DFT results

MnRuAs2 in Pmn21
functional: r²SCAN
B$_{0}$: 119 GPa

AgN2O6 in P21/c, monoclinic
functional: r2SCAN+rVV10
B$_{0}$: 29 GPa

Ca$_{2}$InLa in P4/mmm
functional: r²SCAN
B$_{0}$: 32 GPa

MgRh2P2 in I4/mmm
functional: r²SCAN
B$_{0}$: 168 GPa

BaGaOP in P3m1
functional: r²SCAN
B$_{0}$: 66 GPa

PrRu2P2 in I4/mmm, #139
functional: r²SCAN
B$_{0}$: 122 GPa

Mg$_{2}$Pd$_{3}$Zr in P-3m1
functional: r²SCAN
B$_{0}$: 117 GPa

B$_{2}$K$_{2}$O$_{6}$Ti in R-3m
functional: r²SCAN
B$_{0}$: 90 GPa

CrHgO$_{6}$Pb$_{2}$ in P-1
functional: r2SCAN+rVV10
B$_{0}$: 34 GPa

In2S in R-3m
functional: r2SCAN+rVV10
B$_{0}$: 42 GPa

CuDySi in P6$_{3}$/mmc
functional: r²SCAN
B$_{0}$: 103 GPa

SrZn(CO3)2 in R-3
functional: r²SCAN
B$_{0}$: 96 GPa

S$_{12}$Sb$_{5}$Ta$_{2}$ in C2/m
functional: r2SCAN+rVV10
B$_{0}$: 30 GPa

FeIn$_{8}$La$_{2}$ in P4/mmm
functional: r²SCAN
B$_{0}$: 58 GPa

MgAu3Al2 in P4/mmm
functional: r²SCAN
B$_{0}$: 118 GPa

B$_{6}$Ba$_{7}$O$_{18}$Sn in R-3
functional: r²SCAN
B$_{0}$: 68 GPa

NTa$_{3}$Zr$_{3}$ in Fd-3m
functional: r²SCAN
B$_{0}$: 160 GPa

Ge$_{2}$Pt$_{7}$Ti in I4/mmm
functional: r²SCAN
B$_{0}$: 215 GPa

NiRhCu2 in P4mm
functional: r²SCAN
B$_{0}$: 194 GPa

GaHf$_{2}$Pt$_{2}$Sb in I-42d
functional: r²SCAN
B$_{0}$: 153 GPa

AsSb$_{2}$Y$_{3}$ in I4/mmm
functional: r2SCAN+rVV10
B$_{0}$: 70 GPa

Al$_{3}$Sc$_{2}$Zn in R-3m
functional: r²SCAN
B$_{0}$: 94 GPa

Cd$_{3}$MgTe$_{4}$ in P-43m
functional: r2SCAN+rVV10
B$_{0}$: 42 GPa

CdFe2Br8 in C2/m
functional: r2SCAN+U+rVV10
B$_{0}$: 12 GPa